DFT results

amorphous indium gallium oxide with an atomic In:Ga ratio of 1:1, O atom (bonded to 2 In and 1 Ga; 3.07 Å from the defect) at an O vacancy (charge 0; the missing O was bonded to 4 In; nearest metals In at 1.7 Å, In at 2.1 Å, In at 2.5 Å, In at 2.6 Å and Ga at 3.8 Å) by r2SCAN (remark: such values missed their lab check; a learned potential made the glass; includes a lasting rearrangement of the glass) => quadrupole coupling C_Q of ¹⁷O 4.13 MHz, field-gradient asymmetry η 0.28
gas-phase dissociation SnMeBr → SnMe + Br by CCSD(T)//ωB97X-D3(BJ) (remark: not checked against measurements) => bond dissociation energy at 0 K 3.41 eV
splitting of Co(CO)2(NO)* into Co(CO)(NO)* + CO* on the mixed aluminum/cobalt-terminated CoAl(110) surface by r2SCAN+rVV10//rev-vdW-DF2 (remark: this method puts whole depositions too far uphill; the energy of spin polarization is rev-vdW-DF2's; the slab's lower magnetic state isn't used) => reaction energy (each species adsorbed separately) -0.52 eV
surface-hydroxylated m-HfO2(-111) (2.3 OH_t and 2.3 OH_br per nm²), surface Hf atom (bonded to 6 O, and to N of the adsorbate; 1.8 Å below the adsorbate-free surface's top heavy atom; one of 2 alike) beside reacted Zr(NMe2)4 (split into C6H18N3Zr (on Hf and O) and C2H7N (with H from the slab, with no bond to the surface)), θ = 0.76 nm⁻² by HSE06 ΔSCF on r2SCAN+rVV10 geometries (remark: its lab check passed, but had no case like this; its calibration, in a metal, may not carry over; other products may be lower; less sure for a transition metal in a compound) => core-level Hf 4f7/2 binding energy (from the vacuum level of the adsorbate-free surface, calibrated to one measured line) 21.28 eV
nitrogen incorporated in place of oxygen in an amorphous oxide of In, Ga and Zn in the atomic ratio 4:2:3, O site, original bond lengths Ga–O 1.82 Å, Zn–O 1.97 and 2.02 Å, In–O 2.26 Å by r2SCAN (remark: a learned potential made the glass; not checked against measurements, and a related check on crystals missed; one site in one model) => transition level above valence band (+1/-1) 0.31 eV
CaNi12B6 (space group No. 166), r²SCAN geometry by PBEsol => mean Fermi velocity 3.02 ×10⁵ m/s
pristine NiAl (110) facet, surface Al atom (bonded to 6 Ni and 3 Al, and to O of the adsorbate; level with the adsorbate-free surface's top heavy atom; one of 2 alike) beside reacted acetic acid (split into C2H3O (on Al and Ni) and OH (on Al and Ni)), θ = 1.08 nm⁻² by r2SCAN ΔSCF on r2SCAN+rVV10 geometries (remark: its lab check passed, but had no case like this; other products may be lower) => core-level Al 2p3/2 binding-energy shift (relative to the substrate's own line) 0.42 eV, initial-state part of the Al 2p3/2 shift (relative to the substrate's own line) 0.38 eV, final-state (screening) part of the Al 2p3/2 shift (relative to the substrate's own line) 0.04 eV
reaction TiI2(g) → TiI(g) + I(g) by CCSD(T)//ωB97X-D3(BJ) (remark: not checked against measurements) => bond dissociation energy at 0 K 3.71 eV